First-principles data

formula, space group, system, theory, remark, result
m-hafnia, -, "Ca_Hf–Zr_Hf center, charge -1, spin 1/2, about C1 symmetry, nucleus: Hf with 7 O at 2.03 to 2.27 Å, 3.99 Å from the atom with the most spin", HSE06, this charge is never the stable one, spin density integrated over the atom's Voronoi cell 0.006 electrons; p-orbital spin population in the atom's PAW sphere 0.002 electrons; d-orbital spin population in the atom's PAW sphere 0.003 electrons
4H-SiC, P63mc, "vanadium (V, which isn't a vacancy) on Si's site next to a vacancy of Si, 4H polytype, charge -1, spin 1, on the hexagonal site of Si and the quasi-cubic site of Si, about Cs symmetry, nucleus: Si with 4 C at 1.84 to 1.90 Å, 1.84 Å from the atom with the most spin, mean of 2 alike", PBEsol on HSE06 geometries, -, spin density integrated over the atom's Voronoi cell 0.014 electrons